First-principles data

harmonic transition-state theory on RPBE//rev-vdW-DF2 predicts that the reaction Ru(chd)(CO)3* → Ru(cyclo[CH2CHCHCHCHCH])(CO)3* + H* on Ru(10-15) precovered with 5.9 O per nm² (1.69 nm² cell, chd: 1,3-cyclohexadiene) (remark: the layer rearranges into a higher form than its reference, and a lower one may exist; the search may have missed a lower arrangement of the layer; may be too fast, as any rise to the separated fragments isn't counted) has a log10 of the reactive sticking coefficient at 300 °C, neglecting site blocking by the layer of -20.5.